Calculated properties

r2SCAN+rVV10 + SOC predicts that Ag adsorbed on free-standing single-layer 2H-WS2 (remark: such values missed their lab check) has an E(+/0) - E_VBM of 0.71 eV, an E_CBM - E(+/0) of 1.00 eV, a (+1/0) charge transition level relative to the vacuum level of -5.02 eV, an E(0/-) - E_VBM of 2.00 eV, an E_CBM - E(0/-) of -0.29 eV and a (0/-1) charge transition level relative to the vacuum level of -3.72 eV.